At the rMS-RPBEl level, SrMg5P4 [P-3m1] shows a hole mass (harmonic mean over directions) of 0.364 m_e. According to SOGGA11, LiSrAs [#194] has a hole mass (harmonic mean over directions) of 0.313 m_e, a shear modulus (Hill average) of 34.76 GPa, a Young's modulus (Hill average) of 81.94 GPa, an elastic constant C11 of 100.5 GPa and an elastic constant C12 of 19.91 GPa. According to r2SCAN, RbNaLiSb [#160] (remark: doubtful) has a hole mass (harmonic mean over directions) of 0.543 m_e. At the LDA level, PbCd3S4 [#8] shows a hole mass (harmonic mean over directions) of 0.697 m_e.